Computed values

## gaseous GaMe3(PH3), name: trimethyl(phosphine)gallium
binary-encounter-Bethe (BEB) theory on G0W0 levels//ωB97X-D3(BJ) results
remark: not checked against measurements
electron-impact TICS at 70 eV: 18.6 Å²
electron-impact TICS at 100 eV: 17.8 Å²
electron-impact TICS at 200 eV: 14.0 Å²
electron-impact TICS at 500 eV: 8.26 Å²
electron-impact TICS at 1000 eV: 5.07 Å²

## gaseous AsH(vinyl), name: hydrido(vinyl)arsenic
binary-encounter-Bethe (BEB) theory on G0W0 levels//ωB97X-D3(BJ) results
remark: not checked against measurements
electron-impact TICS at 70 eV: 9.88 Å²
electron-impact TICS at 100 eV: 9.28 Å²
electron-impact TICS at 200 eV: 7.00 Å²
electron-impact TICS at 500 eV: 3.95 Å²
electron-impact TICS at 1000 eV: 2.35 Å²

## gaseous PHF, name: fluorohydridophosphorus
binary-encounter-Bethe (BEB) theory on G0W0 levels//ωB97X-D3(BJ) results
remark: not checked against measurements
electron-impact TICS at 70 eV: 4.82 Å²
electron-impact TICS at 100 eV: 4.77 Å²
electron-impact TICS at 200 eV: 3.89 Å²
electron-impact TICS at 500 eV: 2.35 Å²
electron-impact TICS at 1000 eV: 1.44 Å²

## gaseous CoI3, name: cobalt triiodide
binary-encounter-Bethe (BEB) theory on G0W0 levels//ωB97X-D3(BJ) results
remark: not checked against measurements
electron-impact TICS at 70 eV: 19.1 Å²
electron-impact TICS at 100 eV: 17.8 Å²
electron-impact TICS at 200 eV: 13.6 Å²
electron-impact TICS at 500 eV: 7.86 Å²
electron-impact TICS at 1000 eV: 4.77 Å²